Computed values

crystal  space group  case  functional  remark  result  experiment
antimony selenide (Sb2Se3)  Pnma, no. 62  -1.5% biaxial strain in the (100) plane  PBEsol+D3  -  calculated direct band gap 0.807 eV  unstrained Sb2Se3 (Pnma): smallest direct gap 1.22 eV
PbSrZr2O6  Cmmm, no. 65  -  r2SCAN meta-GGA  -  theoretical density 6.755 g/cm^3; average nearest-neighbor distance ⟨dNN⟩ 2.205 Å; lattice parameter a 8.157 Å; b-axis length 8.232 Å; lattice parameter c 4.198 Å; average of the 12 shortest interatomic distances from the Pb site 2.944 Å  -
La3AgGeS7  P63, no. 173  -  HSE06@PBE  -  calculated band gap 3.4 eV  band gap 2.5 eV (hexagonal)
W4GeSi7  Amm2, no. 38  -  MACE-MPA-0 (machine-learned potential)  without LO-TO splitting  highest-frequency Γ mode without LO–TO splitting 398 cm-1  -